CsO [I4/mmm] by r²SCAN+U -> crystal density 4.35 g/cc [experimental value: CsO (Immm): density = 4.74 g/cm³ (powder, X-ray density)]
LaTiSe₃ [No. 63] by r²SCAN -> crystal density 5.89 g/cc, ΔE vs. competing phases 15 meV/atom, cohesive energy (E_coh) 5.08 eV atom⁻¹
ZrNb₂Br₆ [No. 2], NSP calculation by r²SCAN+D4 -> crystal density 5.22 g/cc
Ta₂GaC MAX phase [No. 194] by PBE -> crystal density 12.79 g/cc, ΔE vs. competing phases -34 meV/atom, cohesive energy (E_coh) 7.21 eV atom⁻¹, density of states at the Fermi level 0.41 per eV per atom [experimental value: density = 13.05 g/cm³ (theoretical density from lattice parameters)]
TlSc₂O₃Cl₃ [No. 164] by r²SCAN+rVV10 -> crystal density 4.84 g/cc, ΔE vs. competing phases 76 meV/atom, cohesive energy (E_coh) 5.10 eV atom⁻¹
Ni₅AlSi₂ [No. 55] by PBE -> crystal density 6.96 g/cc, ΔE vs. competing phases 79 meV/atom, cohesive energy (E_coh) 5.04 eV atom⁻¹, density of states at the Fermi level 0.53 per eV per atom
RbSiF₅ [No. 33] by r²SCAN -> crystal density 3.32 g/cc, ΔE vs. competing phases 15 meV/atom, cohesive energy (E_coh) 4.79 eV atom⁻¹
Cs2TlBiCl6 [Fm-3m] by r²SCAN -> crystal density 3.96 g/cc, ΔE vs. competing phases 16 meV/atom, cohesive energy (E_coh) 3.02 eV atom⁻¹
KAu [No. 225] by rev-vdW-DF2 -> crystal density 5.29 g/cc
LaGeI [P-3m1] by r²SCAN+rVV10 -> crystal density 5.78 g/cc, ΔE vs. competing phases 9 meV/atom, cohesive energy (E_coh) 4.54 eV atom⁻¹, density of states at the Fermi level 0.36 per eV per atom
BaZnSb₂ [No. 139] by r²SCAN -> crystal density 6.11 g/cc, ΔE vs. competing phases 11 meV/atom, cohesive energy (E_coh) 2.89 eV atom⁻¹, density of states at the Fermi level 0.13 per eV per atom [experimental value: density = 6.12 g/cm³ (SrZnBi2 type, single crystal, X-ray density, X-ray diffraction)]
Tb2Mg [I4/mmm] by PBE -> crystal density 6.50 g/cc, ΔE vs. competing phases 11 meV/atom, density of states at the Fermi level 1.44 per eV per atom
K2ThCl6 [P21/c] by r²SCAN+rVV10 -> crystal density 3.09 g/cc, cohesive energy (E_coh) 4.26 eV atom⁻¹
ZrMo₂GaC₂ [No. 194] by r²SCAN -> crystal density 8.00 g/cc, ΔE vs. competing phases 11 meV/atom, cohesive energy (E_coh) 6.27 eV atom⁻¹, density of states at the Fermi level 0.46 per eV per atom
In2AlClF4 [P2] by r²SCAN+rVV10 -> crystal density 4.48 g/cc, cohesive energy (E_coh) 4.37 eV atom⁻¹
Cs₃AuSn₂O₃ [No. 164] by vdW-DF3-opt2 -> crystal density 5.65 g/cc, ΔE vs. competing phases 29 meV/atom
LuIr3 [R-3m] by PBE -> crystal density 17.84 g/cc, ΔE vs. competing phases 57 meV/atom, cohesive energy (E_coh) 7.09 eV atom⁻¹, density of states at the Fermi level 1.12 per eV per atom
TiCrFe4Si2 [I41/amd] by PBE -> crystal density 7.02 g/cc, ΔE vs. competing phases 27 meV/atom, cohesive energy (E_coh) 5.25 eV atom⁻¹
CaPtPb [No. 189] by r²SCAN -> crystal density 10.54 g/cc, ΔE vs. competing phases -34 meV/atom, cohesive energy (E_coh) 4.33 eV atom⁻¹, density of states at the Fermi level 0.52 per eV per atom
K₂CoPdF₆ [No. 155] by r²SCAN+U -> crystal density 4.13 g/cc, ΔE vs. competing phases 3 meV/atom
double perovskite Cs₂KBiF₆ by r²SCAN -> crystal density 4.73 g/cc, cohesive energy (E_coh) 3.83 eV atom⁻¹
TlAuTe [No. 194] by r²SCAN+rVV10 -> crystal density 10.03 g/cc, cohesive energy (E_coh) 3.08 eV atom⁻¹, density of states at the Fermi level 0.027 per eV per atom
CoO2 [I-42d] by r²SCAN+U+rVV10 -> crystal density 2.94 g/cc
AgZn2AlTe4 [I-42m] by r²SCAN -> crystal density 5.44 g/cc, ΔE vs. competing phases 5 meV/atom, cohesive energy (E_coh) 2.81 eV atom⁻¹